Simulation summary

| Compound | Symmetry | Case | Functional | Remark | Result | measured |
|---|---|---|---|---|---|---|
| Nb4AlC2P | P-6m2 | Hg substituting for Al, 1 in 4 | DFT (PBEsol) | - | substitution energy 0.5 eV | - |
| rhombohedral Sb2Te3 | R-3m | Re substituting for Sb, 1 in 14 | DFT (PBEsol) | doubtful | net spin magnetization integrated over the cell 0.364 μB; largest on-site spin moment 0.228 μB | - |
| titanium iron oxide TiFeO4 | I-4m2 | osmium replacing iron (Os_Fe), 1 of 5 replaced | DFT (PBEsol) | doubtful | density of states within about 0.4 eV of the Fermi energy 0.455 states/eV per atom; degree of spin polarisation around EF -62.46 %; net spin magnetization integrated over the cell 12 μB; largest on-site spin moment 2.683 μB | - |
| Pt3SnSeS7 | P1 | - | HSE06+D3(BJ) | - | calculated largest energy gap near the Fermi level 1.378 eV; calculated energy gap between occupied and unoccupied states 1.378 eV | - |
| anatase titanium dioxide(110) | - | slab thickness = 6.7 Å | LAK | doubtful: it includes the strain energy of another functional's geometry | E_surf 1.7 J/m2 | TiO2 (anatase, I41/amd): mean surface energy 0.74 J/m² (anhydrous surface) |
| ordered MoSe1.5Te0.5 | Pm | neutral selenium-on-tellurium antisite defect (Se_Te), 24 atoms per supercell, pure elements as reference | DFT-LDA | doubtful: it includes the strain energy of another functional's geometry | energy of formation -0.3 eV | - |
| Ta4SeS11 | Pm | - | PET-OMat-S (machine-learned potential) | doubtful: it includes the strain energy of another functional's geometry | ΔEf -0.8 eV atom⁻¹ | - |
| hafnium titanium nitride HfTi2N4 | Cmcm | neutral vacancy on the nitrogen sublattice (V_N) (next to 4 Ti), calculated in a cell of 42 atoms | r2SCAN meta-GGA | - | average outward relaxation of the first-neighbor shell around the defect 0.141 Å; maximum change in position of a host atom 0.144 Å | - |
| TaNbMnB4 | Imm2 | (010) surface, 8.0 Å film | HSE06 hybrid DFT | doubtful | WF 4.7 eV | - |
| ordered ZnTa0.5Nb1.5N4 | R-3m | - | mBEEF | - | average volume per atom 12 A^3/atom | - |
| MgLa2GeO6 | R-3 | hydrogen replacing oxygen (H_O), 1 of 18 replaced | DFT (PBEsol) | - | substitution energy 5.7 eV | - |
| Al3P2Sb | I-4m2 | mercury replacing aluminum (Hg_Al) (next to 2 P and 2 Sb), 1 of 15 replaced | DFT (PBEsol) | - | substitution energy 1.2 eV | - |
| Ta3Cu2Al3 intermetallic | P3m1 | - | EAM (force field) | - | C11 53.97 GPa; C12 122.5 GPa; C13 36.10 GPa; C33 130.4 GPa; C44 -22.53 GPa | - |
| mercury zinc telluride HgZn5Te6 | P-4m2 | bromine replacing tellurium (Br_Te) (site 2 of 3), 1 of 12 replaced | r2SCAN meta-GGA | - | a 4.375 Å; unit-cell parameter c 18.82 Å; mean distance between the dopant and its 4 nearest neighbours 2.767 Å; change in cell volume per atom 1.304 % | - |
| Au3Ag intermetallic | I4/mmm | (100) slab, slab thickness = 6.1 Å | DFT (PBEsol) | - | E_surf 1.2 J/m2 | - |
| beta-diplatinum silicide | - | nickel replacing platinum (Ni_Pt) (11-fold site), 8.33% Ni doping | SG4 | - | density of states within about 0.4 eV of the Fermi energy 0.233 states/eV per atom | - |